gas-phase reaction SeMe(OMe) → SeMe + OMe | ωB97M(2)//PBE0-D3(BJ) (remark: not checked against measurements) | bond-breaking enthalpy at 298 K 226.5 kJ/mol
gas-phase reaction Al(NHtBu)3 → Al(NHtBu)2 + NHtBu | ωB97M(2)//PBE0-D3(BJ) (remark: not checked against measurements) | bond-breaking enthalpy at 298 K 414.4 kJ/mol
gas-phase reaction NiCl2(NCMe) → NiCl2 + MeCN, NCMe: acetonitrile | ωB97M(2)//PBE0-D3(BJ) (remark: this method missed its lab check) | bond-breaking enthalpy at 298 K 89.4 kJ/mol
gas-phase reaction YCp3(OMe2) → YCp3 + Me2O | PBE0-D3(BJ) (remark: not checked against measurements) | bond-breaking enthalpy at 298 K 42.7 kJ/mol | reaction entropy at a temperature of 298 K and a pressure of 1 bar 152 J/(mol K)
the gas-phase reaction Si(CH2SiMe3)(OMe)3 → Si(OMe)3 + CH2SiMe3 | ωB97M-V//PBE0-D3(BJ) | bond-breaking enthalpy at 298 K 422.0 kJ/mol | reaction Gibbs free energy at 298 K and 1 bar 359 kJ/mol | reaction Gibbs free energy at 500 K and 1 bar 315 kJ/mol | reaction Gibbs free energy at 700 K and 1 bar 272 kJ/mol
gas-phase reaction NbCl4 → NbCl3 + Cl | ωB97M-V//PBE0-D3(BJ) in PySCF (remark: not checked against measurements) | bond-breaking enthalpy at 298 K 395.4 kJ/mol
the gas-phase reaction Cr(CO)5(SMe2) → Cr(CO)4(SMe2) + CO | PBE0-D3(BJ) (remark: this method missed its lab check) | bond-breaking enthalpy at 298 K 164.3 kJ/mol | reaction entropy at a temperature of 298 K and a pressure of 1 bar 162 J/(mol K)
gas-phase reaction Zr(NHtBu)4 → Zr(NHtBu)3 + NHtBu | PBE0-D3(BJ) (remark: not checked against measurements) | bond-breaking enthalpy at 298 K 373.9 kJ/mol | reaction entropy at a temperature of 298 K and a pressure of 1 bar 198 J/(mol K)
gas-phase reaction SEt → S + Et | ωB97M(2)//PBE0-D3(BJ) (remark: not checked against measurements) | bond-breaking enthalpy at 298 K 302.2 kJ/mol
gas-phase reaction Be(NEt2)2 → Be(NEt2) + NEt2 | CCSD(T)//PBE0-D3(BJ) (remark: not checked against measurements) | bond-breaking enthalpy at 298 K 435.0 kJ/mol
gas-phase reaction BiCl2Br → BiCl2 + Br | ωB97M(2)//PBE0-D3(BJ) (remark: not checked against measurements) | bond-breaking enthalpy at 298 K 249.0 kJ/mol
gas-phase reaction AlMe2(NEtMe) → AlMe(NEtMe) + Me | PBE0-D3(BJ) (remark: not checked against measurements) | bond-breaking enthalpy at 298 K 335.2 kJ/mol | reaction entropy at a temperature of 298 K and a pressure of 1 bar 152 J/(mol K)